First-principles data

At the WC level, B₂CaO₃S₃Zr (space group No. 1) shows a hole effective mass mh* harmonically averaged over directions of 1.077 m0. At the TM level, Al₄Ir₂Pt (space group No. 166) (remark: doubtful: it includes the strain energy of another functional's geometry) shows a formation energy per atom of -0.8 eV/atom. According to mBEEF, Fe₂GdSi₂ (space group No. 139) has an average DOS within approximately ±0.4 eV of the Fermi level of 0.589 states/eV per atom, a spin polarization near EF of -40.03 % and a highest spin moment of any atom of 6.905 μB. At the DFT (PBEsol) level, Ruddlesden-Popper Ba₂O₄Sn (+0.8% biaxial strain in the (001) plane) shows a static εr of 21. At the LDA+U level, CuO₃Ta (space group No. 167) shows a conduction-band effective mass of 0.54 m0. At the DFT (PBEsol) level, AlGeSb (space group No. 164) (on the lattice of GaGeSb) shows a theoretical band gap of 0.0 eV. According to r2SCAN meta-GGA, Fe₂MnSi₃ (space group No. 65) (on the lattice of MnFe2Ge3) has a mean NN distance of 2.494 Å and an average nearest-neighbor distance at the 6-coordinate Si site of 2.506 Å. According to r2SCAN meta-GGA, CaPd₂Ti (space group No. 123) has a crystallographic density Dx of 6.696 g/cm^3, a mean NN distance of 2.800 Å, a lattice constant a of 3.236 Å, a c lattice constant of 7.125 Å and an average nearest-neighbor distance at the 5-coordinate Pd site of 2.710 Å. At the DFT (PBEsol) level, Y3LiAl3Ge2 (space group P-62m) shows an average DOS within approximately ±0.2 eV of the Fermi level of 0.398 states/eV per atom. According to HSE06 hybrid DFT, Ge₂O₈TiZr (space group No. 71) (at 5 GPa) (remark: without LO-TO splitting) has a highest phonon wavenumber at q = 0 (without LO–TO splitting) of 869 cm^-1. At the HSE06 hybrid DFT level, MoTiAl2 (space group P4/mmm) shows a mean atomic volume of 15 A^3/atom. At the DFT (PBEsol) level, Mn2IrB2 (space group Cmmm) (remark: without LO-TO splitting) shows a highest phonon wavenumber at q = 0 (without LO–TO splitting) of 793 cm^-1.